B2PSb [R3m], uniaxial strain ∥ [11-20]: +2% by SevenNet-l3i5+D3(BJ) (machine-learned potential) → lowest optical phonon at the zone centre (negative if imaginary) 77.46 cm⁻¹
Si5C3 [R3m], uniaxial strain ∥ [0001]: -1% by MACE-MPA-0 (machine-learned potential) (remark: without LO-TO splitting) → highest zone-center phonon 683 cm-1